Crystal	Space group	Functional	Calculated direct band gap [eV]	measured
La2GeI2	R-3m	vdW-DF3-opt2	0.34	-
Cd4SiSe6	Cc	DFT-HSE06	1.79	band gap = 1.95 eV (monoclinic)
KYS2	R-3m	DFT-HSE06	4.07	-
wurtzite-derived Mg2PN3	-	DFT-r2SCAN	4.97	-